- wurtzite GaN, boron–cadmium defect pair (B_{Ga}–Cd_{Ga}), charge 0, spin 1/2, about C1 symmetry, nucleus: Ga with 4 N at 1.94 to 2.00 Å, 3.28 Å from the atom with the most spin: DD-PBE0 on HSE06 geometries (remark: the isotropic part lacks core polarization) isotropic ⁶⁹Ga hyperfine coupling a -13.3 MHz, axial ⁶⁹Ga hyperfine coupling b (A∥ = a + 2b) 0.48 MHz